DFT results

| compound | symmetry | theory | calculated VBM–CBM gap [eV] |
|---|---|---|---|
| Ag2FeSnS4 | No. 42 | HSEsol | 1.4 |